Calculated properties

crystal  theory  remark  result
tetragonal LaSF (001)/tetragonal BaTiO$_{3}$ (100)  r2SCAN+rVV10  -  interfacial work of separation 1.05 J/m2; shortest nearest-neighbor distance across the interface 2.53 angstrom; dipole-induced potential shift at the interface -0.16 eV
cubic Pd$_{13}$Te$_{3}$ (110)/tetragonal InGaSb$_{2}$ (100) [zincblende (110)]  r2SCAN+rVV10  this method failed a lab check: work of separation  interfacial work of separation 1.99 J/m2
Pm-3m BaZrO3(100) on Pbam PbZrO3(001)  r2SCAN+rVV10  -  interfacial work of separation 2.69 J/m2; shortest nearest-neighbor distance across the interface 2.10 angstrom; dipole-induced potential shift at the interface -1.69 eV
orthorhombic In$_{4}$Se$_{3}$ (010)/orthorhombic LaAsTe (001)  r2SCAN+rVV10  -  interfacial work of separation 0.44 J/m2; shortest nearest-neighbor distance across the interface 2.93 angstrom; dipole-induced potential shift at the interface 0.78 eV
hexagonal LiO (10$\bar{1}$0)/cubic AlAs (110)  r2SCAN+rVV10  -  interfacial work of separation 0.20 J/m2; shortest nearest-neighbor distance across the interface 2.73 angstrom; dipole-induced potential shift at the interface -0.85 eV
Sb(0001) on HfSiO4(101) (zircon structure)  r2SCAN+rVV10  this method failed a lab check: a work of adhesion's change between two substrates  interfacial work of separation 0.46 J/m2; work of adhesion (limited to the metal's work of cohesion) 0.46 J/m2; Young's contact angle 57 °
cubic Ir (110)/cubic Sc$_{2}$O$_{3}$ (110)  r2SCAN+rVV10  this method failed a lab check: work of separation  interfacial work of separation 2.02 J/m2
tetragonal Mo$_{2}$B (101)/monoclinic Ta$_{2}$O$_{5}$ (100)  r2SCAN+rVV10  this method failed a lab check: work of separation  interfacial work of separation 2.00 J/m2
cubic LaSe (100)/monoclinic Bi$_{2}$Se$_{3}$O$_{10}$ (110)  r2SCAN+rVV10  this method failed a lab check: work of separation  interfacial work of separation 1.87 J/m2
cubic LaCd (110)/tetragonal PbTiO$_{3}$ (100)  r2SCAN+rVV10  this method failed a lab check: work of separation  interfacial work of separation 2.38 J/m2
F-43m GaSb(110) on R-3c LaAlO3(11-20)  r2SCAN+rVV10  -  interfacial work of separation 0.73 J/m2; shortest nearest-neighbor distance across the interface 1.94 angstrom; dipole-induced potential shift at the interface 0.91 eV
triclinic Nb$_{2}$Se$_{9}$ (001)/tetragonal MgGeAs$_{2}$ (001)  r2SCAN+rVV10  -  interfacial work of separation 1.14 J/m2; shortest nearest-neighbor distance across the interface 2.36 angstrom; dipole-induced potential shift at the interface 0.73 eV
monoclinic Pd$_{7}$Se$_{2}$ (001)/cubic ScPt$_{3}$ (100)  r2SCAN+rVV10  -  interfacial work of separation 3.63 J/m2; shortest nearest-neighbor distance across the interface 2.72 angstrom; work function difference (Pd$_{7}$Se$_{2}$ minus ScPt$_{3}$) 0.05 eV
P63/mmc V2AlC(0001) on P63/mmc InSe(0001)  r2SCAN+rVV10  this method failed a lab check: work of separation  interfacial work of separation 2.16 J/m2
Ni (001) deposited on CaF$_{2}$ (110)  r2SCAN+rVV10  this method failed a lab check: a work of adhesion's change between two substrates  interfacial work of separation 0.65 J/m2; work of adhesion (limited to the metal's work of cohesion) 0.65 J/m2; Young's contact angle 141 °
trigonal Ti$_{6}$O (0001)/hexagonal LaCu$_{2}$ (0001)  r2SCAN+rVV10  -  interfacial work of separation 3.63 J/m2; shortest nearest-neighbor distance across the interface 2.40 angstrom; work function difference (Ti$_{6}$O minus LaCu$_{2}$) 0.52 eV
monoclinic As$_{2}$Te$_{3}$ (001)/orthorhombic CaH$_{2}$ (001)  r2SCAN+rVV10  -  interfacial work of separation 0.48 J/m2; shortest nearest-neighbor distance across the interface 1.65 angstrom; dipole-induced potential shift at the interface 0.79 eV
cubic Pd (110)/cubic La$_{2}$Zr$_{2}$O$_{7}$ (110)  r2SCAN+rVV10  this method failed a lab check: work of separation  interfacial work of separation 1.17 J/m2
cubic NiSi$_{2}$ (111)/orthorhombic Ga (001)  r2SCAN+rVV10  -  interfacial work of separation 1.52 J/m2; shortest nearest-neighbor distance across the interface 2.54 angstrom; work function difference (NiSi$_{2}$ minus Ga) 0.47 eV
Bi (0001) deposited on SrO-terminated SrTiO$_{3}$ (001)  r2SCAN+rVV10  this method failed a lab check: a work of adhesion's change between two substrates  interfacial work of separation 0.33 J/m2; work of adhesion (limited to the metal's work of cohesion) 0.33 J/m2; Young's contact angle 86 °
hexagonal AlN (0001)B/cubic GaN (111)A  r2SCAN+rVV10  -  interfacial work of separation 6.22 J/m2; shortest nearest-neighbor distance across the interface 1.92 angstrom; dipole-induced potential shift at the interface -1.05 eV
tetragonal HfSiS (001)/cubic Gd$_{2}$Ti$_{2}$O$_{7}$ (100)  r2SCAN+rVV10  this method failed a lab check: work of separation  interfacial work of separation 1.19 J/m2
P-3m1 BaMg2Sb2(0001) on P-4m2 InGaAs2(100) [zincblende (110)]  r2SCAN+rVV10  -  interfacial work of separation 0.76 J/m2; shortest nearest-neighbor distance across the interface 2.56 angstrom; dipole-induced potential shift at the interface -0.81 eV
hexagonal Hf$_{3}$Al$_{3}$C$_{5}$ (0001)/cubic Ag$_{2}$MoO$_{4}$ (111)  r2SCAN+rVV10  this method failed a lab check: work of separation  interfacial work of separation 2.82 J/m2